Simulation summary

Calculations on SrCd2Ag3 (space group P6/mmm) with HSEsol yield a calculated Eg of 0.00 eV.

Calculations on NaVI3 (space group P63/mmc) with HSE06 hybrid DFT (remark: not the ground state) yield a calculated Eg of 2.71 eV.

Calculations on CdB2PbO6 (space group R-3) (+2.4% biaxial strain in the (10-10) plane, other dimensions held) with DFT-LDA yield a calculated Eg of 1.01 eV.

With WC, we obtain for ordered Sn0.5Ge0.25Si0.25 (space group R3m) (+3% (0001) biaxial strain, out-of-plane dimension fixed) a calculated Eg of 0.00 eV.

Calculations on wurtzite GaN (space group P63mc) (+6.75% shear strain between [11-20] and [1-100]) with HISS yield a calculated Eg of 3.82 eV. Experiment gives unstrained GaN (wurtzite, P63mc) a band gap of 3.4 eV (at Γ).

Calculations on Gd3Sc3TeO12 (space group R3) with PBEsol+U yield a calculated Eg of 3.07 eV.

Calculations on PbSTe (space group P63mc) with DFT-LDA yield a calculated Eg of 0.00 eV.

Calculations on Ir2PdIn2Ga (space group I4mm) with HSE06 hybrid DFT yield a calculated Eg of 0.00 eV.

With DFT-LDA, we obtain for ScZnAlO4 (space group R3m) (-3.6% uniaxial strain along [0001], other dimensions held) a calculated Eg of 3.80 eV.

With MS0, we obtain for Sn2HgZn3Te6 (space group P3m1) (remark: doubtful: the gap is so narrow that the bands may be crossed or inverted) a calculated Eg of 0.06 eV.

With HSE06 hybrid DFT, we obtain for Cs2NaAsCl6 (space group Fm-3m) a calculated Eg of 3.94 eV.

Calculations on AgMgBO3 (space group P-1) with DD-r²SCANH yield a calculated Eg of 4.32 eV.

With r2SCAN meta-GGA, we obtain for Y2LuCrO (space group P4/mmm) (at 15 GPa) a calculated Eg of 0.00 eV.

With HSE06 hybrid DFT, we obtain for Sr2ZnBi2 (space group Cmc21) a calculated Eg of 0.38 eV.

With TASK, we obtain for TeS2 (space group C2) (+2.25% shear strain between [001] and [010]) a calculated Eg of 2.05 eV.

With r²SCAN+D3(BJ), we obtain for BaB2GeO6 (space group R-3) a calculated Eg of 4.99 eV.

Calculations on Sr2IrH5 (space group I4mm) with r2SCAN meta-GGA yield a calculated Eg of 0.82 eV.

Calculations on SrRuO4F (space group C2/m) (keeping the CaRuO4F lattice) with HSE06 hybrid DFT (remark: doubtful) yield a calculated Eg of 1.43 eV.

Calculations on Ruddlesden-Popper Ba2ZrO4 (space group I4/mmm) with HSE06 hybrid DFT yield a calculated Eg of 4.62 eV.

Calculations on Ni6Ga4AlSn (space group I4/mmm) with PBEsol+DMFT yield a calculated Eg of 0.00 eV.

Calculations on PdO2F (space group C2221) with DFT-LDA yield a calculated Eg of 0.00 eV.

Calculations on HgZn4SeTe4 (space group Cm) (under biaxial strain of -0.75% in the (001) plane) with r2SCAN meta-GGA yield a calculated Eg of 0.90 eV.

Calculations on BaSr2Cd2O5 (space group C2/m) with TM yield a calculated Eg of 1.82 eV.

Calculations on YCu5Te (space group P4/mmm) (keeping the YPd5Te lattice) with LDA (VWN) yield a calculated Eg of 0.00 eV.